DFT results

compound	space group	system	theory	remark	result	expt.
MgPbSe<sub>2</sub>	Pmn2<sub>1</sub>	-	r2SCAN	-	hole mass (harmonic mean over directions) 0.497 m_e	-
ordered Cd<sub>0.8</sub>Hg<sub>0.2</sub>O	I4/m	-	PBEsol	-	formation energy -0.90 eV/atom	-
Cs<sub>2</sub>Au<sub>2</sub>Zn<sub>2</sub>Te<sub>3</sub>Se	Cm	-	DSH	-	calculated band gap 3.08 eV	-
Sc<sub>2</sub>SbTe	P4/mmm	-	SCAN+rVV10	-	density of states within about 0.2 eV of the Fermi level 0.472 states/eV per atom; mean Fermi velocity 5.584 10⁵ m/s; energy relative to the R-3m structure 4.63 meV/atom	-
Al5N2Sb3	Imm2	-	PBEsol+D3(BJ)	-	calculated band gap 0.00 eV	-
Nb3TiCN2	Immm	-	PBEsol	-	resistivity at 300 K 37.7 μΩ cm	-
Na<sub>2</sub>HgSe<sub>2</sub>	I4/mmm	+1.6% biaxial strain in (001), no Poisson relaxation	HSE06	-	calculated band gap 2.01 eV	-
Tl<sub>2</sub>ZrCl<sub>4</sub>IBr	Cm	-	PBEsol	doubtful: two programs disagree under PBEsol	electron effective mass 1.53 m_e	-
Ni3PdIn4	Im-3m	-	r2SCAN-L	-	volume 16.1 Å³/atom	-
InGa<sub>2</sub>AlSb<sub>2</sub>As<sub>2</sub>	Cm	-	PBE0+SOC	-	lowest optical phonon at the zone centre (negative if imaginary) 50.48 cm⁻¹	-
TiNbMo4	P-3m1	-	r2SCAN	without LO-TO splitting	highest zone-center phonon 304 cm-1	-
Ag<sub>2</sub>POF<sub>5</sub>	Imm2	-	r2SCANh	-	volume 15.8 Å³/atom	-
NbW	Cmmm	-	HSE06	doubtful: it includes the strain energy of another functional's geometry	formation energy -0.04 eV/atom	-
thallium arsenic selenide	R3m	under 0.5 GPa	HSE06	-	calculated smallest direct gap 1.257 eV	Tl3AsSe3 (R3m) at ambient pressure: band gap 1.3 eV
Mg<sub>2</sub>Hg<sub>3</sub>Se<sub>3</sub>Te<sub>2</sub>	R3m	+3% (0001) biaxial strain	r2SCAN	without LO-TO splitting	highest zone-center phonon 298 cm-1	-
V4C3O	Cmmm	-	HSE06	-	volume 8.8 Å³/atom	-